DFT results

P3121 Te(10-10) on C2/c Bi2Se3O10(11-1) / r²SCAN+rVV10 with HSE06 band edges / VBO (Te − Bi2Se3O10): 3.12 eV
junction between MgSe0.5625Te0.4375 and GaSb grown on GaSb(110) / HSE06 + spin-orbit coupling (remark: this method failed a lab check: barrier for electrons) / CBO (GaSb − MgSe0.5625Te0.4375): -0.422 eV
TaN(10-10) (P-6m2)/orthorhombic CrSBr(001) contact / r²SCAN+rVV10 with HSE06 band edges (remark: this method failed a lab check: a barrier's change between two metals on one substrate) / n-type barrier height: 0.41 eV / p-type barrier height: 1.32 eV
W/Ge(110) / r2SCAN / interface energy: 1.94 J/m²
S_Ge substitutional impurity at the NiGe(010)∥Ge(001) interface, 1.55×10¹⁴ per cm² / r2SCAN (remark: an idealized interface; this method failed its lab check) / ΔE vs. main interface site (Ge site, Ge interior): 1.86 eV / E(Ge site, 7th Ge atomic layer) − E(main interface site): 1.75 eV / relative energy (Ge site in the 3rd Ge atomic layer vs. main interface site): 1.14 eV / substitutional impurity energy in the second atomic plane of germanium, referenced to the principal interface site: 0.50 eV / ΔE vs. main interface site (Ge site, atomic layer 1 of Ge): 0.53 eV / relative energy E_rel at the germanium site in the 1st atomic plane of NiGe (main interface site taken as zero): 0.00 eV
cubic AlAs(100) with a tetragonal ZrO2(001) overlayer / r²SCAN+rVV10 with HSE06 band edges / VBO (ZrO2 − AlAs): -3.81 eV / CBO (ZrO2 − AlAs): -0.10 eV
tetragonal MoO2(100)/trigonal HfS2(0001) stack / r²SCAN+rVV10 / minimum atom–atom distance between film and substrate: 2.99 Å / interface dipole potential: 0.54 eV
ZrCr2/c-BN(110) / r2SCAN / interface energy: 2.88 J/m²